DFT results

near-interfacial V_O in an amorphous HfO2/InGaZnO4 bilayer, both layers amorphous (0.0 Å into the amorphous HfO2 from interface 1, at a site bonded to 2 Hf + 1 In + 1 Zn, Fermi level at the VBM of amorphous InGaZnO4, against O2 molecules) was studied in r2SCAN meta-GGA (remark: one site in one model; includes a wider rearrangement of the stack; not checked against measurements), where its formation energy (charge 0) equals 3.67 eV. Within HSE06 on r2SCAN+rVV10 geometries, iron substituting for titanium at the 180-degree domain wall on (100) in tetragonal BaTiO3 (under SrTiO3 epitaxial constraint on a and b, charge state -1, defect at (0.5, 0.5, 0.5) in paraelectric-cell coordinates, wall area per defect 65 Å², wall advancing as a flat plane) (remark: not checked against measurements; uncorrected for its images' field, which can attract the wall; may not be converged with the cell's length) is found to have a barrier for the wall to step through the defect (easier direction) of 0.234 eV, a barrier for the wall to step through the defect (harder direction) of 0.235 eV, a highest overall climb for the wall to pass the defect (easier direction) of 0.425 eV and a highest overall climb for the wall to pass the defect (harder direction) of 0.426 eV. amorphous indium gallium zinc oxide (In:Ga:Zn = 2:1:3 in atomic ratio) with interstitial hydrogen was studied in HSE06 (relaxed in HSE06) (remark: a learned potential made the glass; not checked against measurements; the RPA puts such levels lower in energy), where its standard deviation over sites of the transition level (+1/-1, counting only the hydride at -1) equals 0.17 eV. Within HSE06 on r2SCAN geometries, an In atom (bonded to 5 O and 1 H; to 5 O without the defect; 1.90 Å from the defect) at interstitial H (charge -1; as H on metal; nearest metals Zn at 1.7 Å, In at 1.9 Å, In at 3.4 Å, Zn at 3.5 Å and Ga at 3.5 Å) in a-InGaZnO4 (low density, 4.75 g/cc) (remark: such values missed their lab check, which had only other elements; a learned potential made the glass; usually not the lowest form at this charge; includes a lasting rearrangement of the glass) is found to have a quadrupole coupling C_Q of ¹¹⁵In of 332 MHz. Within rev-vdW-DF2, SiHN(CH3)2(a) → N(CH3)2(a) + SiH(a) at the Si-terminated MoSi2(112) surface, tetragonal polymorph (remark: not checked against measurements; the surface itself rearranges) is found to have a reaction energy (each species adsorbed separately) of 0.02 eV. an m-ZrO2 (110) slab in vacuum (P21/c, 8 cation layers) (1 HF(ads) per side per cell, cell area 39 Å²) was studied in r2SCAN+rVV10 (remark: not checked against measurements), where its mean cation Bader charge in cation layer 1 (counted from the surface, mean of both faces) equals 2.66 e, its mean cation Bader charge in cation layer 2 (counted from the surface, mean of both faces) equals 2.68 e, its mean cation Bader charge in cation layer 3 (counted from the surface, mean of both faces) equals 2.67 e and its mean cation Bader charge in cation layer 4 (counted from the surface, mean of both faces) equals 2.67 e. the gas-phase oxidative addition Rh(acac) + CH3OH → RhH(CH3O)(acac) (acac: acetylacetonate) was studied in ωB97M-V//ωB97X-D3(BJ) (remark: this method missed its lab check on activation energies; a ground state's spin is unsure), where its activation enthalpy at 298 K (from separated reactants, singlet path) equals -4.3 kJ/mol. Within r2SCAN+rVV10, paired Y_Zr and V_O at the 180° DW on (010) in o-ZrO2 (Pca2_1) (sign change of the tetragonal order parameter at a locally Pbca wall, polar sheets in register, charge +1 defect at (x, y, z) = (0, 0, 0) and (0.25, -0.25, -0.25) of the nonpolar parent cell, 3-fold O site, one such defect every 54 Å² of wall, O crosses the metal plane during wall migration) (remark: not checked against measurements) is found to have a barrier for the same area of wall without the defect of 0.656 eV. Within ωB97M-V//ωB97X-D3(BJ), the gas-phase dissociative electron attachment e⁻ + Ru(allyl)I(CO) → RuI(CO) + allyl⁻ (remark: not checked against measurements; a ground state's spin is unsure) is found to have a thermochemical threshold energy at 0 K of 2.68 eV. gaseous Co(SiH3)(CO)3 (name: tricarbonyl(silyl)cobalt) was studied in r2SCAN-D4//ωB97X-D3(BJ), where its electronic energy of the triplet relative to the singlet equals 0.87 eV. the gas-phase reaction CH3CHCO → CH2CHCO + H was studied in a collision-limit estimate on ωB97M(2)//PBE0-D3(BJ) with Lindemann falloff (remark: not checked against measurements), where its log10 of an upper bound on the rate constant in s⁻¹ (300 °C, in 100 Pa of N2) equals -17.7. Within GGA-PBEsol, diffusion of H in bulk bcc Mo (remark: the same calculation in r2SCAN missed its lab check) is found to have an energy of the substitutional H above the most stable state of H there of 1.92 eV and an energy of the interstitial H above the most stable state of H there of 0.00 eV. Within transition-state theory on r2SCAN+rVV10, the reaction O-H* + MoO2Cl2 → O-MoO2Cl* + HCl at a full inhibitor layer of butylphosphonic acid (bound by BuPO3H2 + OH* → PC4H10O3* + H2O; 0.7 per nm²) on methylated amorphous SiO2 with 2.8 Si-CH3/nm² and 1.4 OH/nm² (model of SiOCH) (surface cell area 1.45 nm², p = 10 Pa) (remark: not checked against measurements; an unconfirmed saddle; one patch of a glass that a learned potential made; the slab may have a lower form; with estimated vibrations) is found to have a log10 of the prefactor of the reaction from the adsorbed state in s⁻¹ (400 °C) of 13.2 and a log10 of the rate constant of the reaction from the adsorbed state in s⁻¹ (400 °C) of 1.6. A freestanding [100]-oriented nanowire, 1.2 nm in diameter, of AlPt [P213, no. 198] (38 atoms/cell, cell formula Al19Pt19, 300 K, I ∥ wire axis) was studied in PBEsol + non-self-consistent spin-orbit coupling on rescaled r2SCAN geometries (remark: not checked against measurements), where its ballistic conductance (Fermi level shifted by -0.2 eV) equals 3.18 G₀, its ballistic conductance (Fermi level shifted by -0.1 eV) equals 3.19 G₀, its ballistic conductance (Fermi level shifted by +0.1 eV) equals 3.80 G₀ and its ballistic conductance (Fermi level shifted by +0.2 eV) equals 3.91 G₀. An O atom (bonded to 2 In and 1 Ga; 3.56 Å from the defect) at interstitial H (charge -1; as a hydroxyl; nearest metals In at 2.6 Å, In at 2.7 Å, Ga at 2.8 Å, In at 2.8 Å and In at 3.0 Å) in amorphous In-Ga-O with In:Ga = 1:1 was studied in HSE06 on r2SCAN geometries (remark: such values missed their lab check; a learned potential made the glass; the structure isn't a minimum in HSE06; metals trap two of the electrons, and in HSE06 such forms are almost never as stable as charge +1; includes a lasting rearrangement of the glass), where its quadrupole coupling C_Q of ¹⁷O equals 5.04 MHz. Within PBEsol on HSE06 geometries, Si on Al's site next to a vacancy of Al in alpha-Al2O3 [R-3c] (charge 0, spin 1, about C1 symmetry, nucleus: Si with 6 O at 1.75 to 1.88 Å, part of the defect, 3.8 Å from the atom with the most spin) is found to have a net spin on the atom (in its Voronoi cell) of 0.000 electrons. antiparallel bilayer PtS2 with AbC AcB stacking (planes listed from the bottom, A/B/C for anions, doped via symmetric top and back gates, Fermi-Dirac smearing of 300 K, atomic coordinates frozen) was studied in rev-vdW-DF2 (remark: not checked against measurements), where its share of the carriers on layer 1 from the bottom with 3×10¹³ holes per cm² equals 0.54, its share of the carriers on layer 2 from the bottom with 3×10¹³ holes per cm² equals 0.46, its share of the carriers on layer 1 from the bottom with 1×10¹³ holes per cm² equals 0.54, its share of the carriers on layer 2 from the bottom with 1×10¹³ holes per cm² equals 0.46, its share of the carriers on layer 1 from the bottom with 0.3×10¹³ holes per cm² equals 0.54 and its share of the carriers on layer 2 from the bottom with 0.3×10¹³ holes per cm² equals 0.46. Within harmonic transition-state theory on RPBE//rev-vdW-DF2, Al(CH3)F2_ads → Al(CH3)F_ads + F_ads on aluminum-terminated Al3Ta(110) is found to have a log10 of the forward rate constant in s⁻¹ (200 °C) of 6.2, a log10 of the forward rate constant in s⁻¹ (300 °C) of 7.4, a log10 of the forward rate constant in s⁻¹ (400 °C) of 8.2, a log10 of the backward rate constant in s⁻¹ (300 °C, per site at unit coverages) of 12.8 and a log10 of the reaction probability per collision from the gas (300 °C) of 0.0. diffusion of subsurface F toward the Si-terminated CoSi2(111) surface (5 F adatoms per cell (10.1 per nm²), the least tightly bound one going from its lowest-energy absorbed state 2.58–5.16 Å deep to the lowest-energy one up to 2.58 Å deep, the rest staying on the surface) was studied in BEEF-vdW on rescaled rev-vdW-DF2 geometries (remark: not checked against measurements; the thin clean slab is slightly more stable with its upper planes slid), where its overall barrier (without zero-point energy) equals 0.45 eV. Within TASK, an O vacancy with added S near the interface of amorphous Al2O3 on amorphous InGa3Zn2O8 (0.3 Å into the amorphous InGa3Zn2O8 from interface 1) (remark: one site in one model; the glass itself may hold the carrier; includes a wider rearrangement of the stack; an unsure charge correction; the same calculation in HSE06 missed its lab check) is found to have a transition level above valence band of amorphous InGa3Zn2O8 (+4/0) of 0.70 eV. An O atom (of a hydroxyl; neighbours In at 2.08 Å (which has 5 O), In at 2.13 Å (6 O); H at 0.991 Å; 0.99 Å from the defect) at interstitial H (charge -1; as a hydroxyl; nearest metals Ga at 2.4 Å, In at 2.6 Å, In at 2.6 Å, In at 2.6 Å and In at 2.9 Å) in amorphous In-Ga-Zn oxide (In:Ga:Zn = 2:2:1) was studied in r2SCAN meta-GGA (remark: not checked against measurements; a learned potential made the glass; it may ionize in a larger cell; metals trap two of the electrons, and in HSE06 such forms are almost never as stable as charge +1; without the cell's charged background, about 0.2 eV higher per unit of positive charge; with the core hole its sign may differ), where its initial-state O 1s binding-energy shift (relative to its element's mean in the defect-free film) equals -0.01 eV and its initial-state O 1s binding-energy shift (relative to the same atom without the defect) equals 0.45 eV. A Ga atom (bonded to 4 O; 2.80 Å from the defect) at an O vacancy (charge +2; the missing O was bonded to 1 In, 1 Ga and 2 Zn; nearest metals Zn at 2.4 Å, In at 2.4 Å, Zn at 2.6 Å, Ga at 2.8 Å and Ga at 3.6 Å) in amorphous 1:1:2 indium-gallium-zinc oxide was studied in LAK on r2SCAN geometries (remark: such values missed their lab check; a learned potential made the glass; includes a lasting rearrangement of the glass), where its quadrupole coupling C_Q of ⁷¹Ga equals 28.8 MHz. the gas-phase dissociative electron attachment e⁻ + Sn(OH)(dmap) → Sn(OH) + dmap⁻ (dmap: 1-dimethylamino-2-propoxo) was studied in ωB97M-V//ωB97X-D3(BJ) (remark: not checked against measurements), where its thermochemical threshold energy at 0 K equals 2.38 eV. the gas-phase dissociative electron attachment e⁻ + ZnH(SiMe3) → Zn(SiMe3)⁻ + H was studied in CCSD(T)//ωB97X-D3(BJ) (remark: not checked against measurements), where its thermochemical threshold energy at 0 K equals 2.30 eV.